Calculated properties

[r2SCAN] ErPd2Ge (Pnma), (210) surface: work function Φ = 3.94 eV
[r2SCAN] Sr3CuGa2 (C2/c), (010) slab: work function Φ = 2.17 eV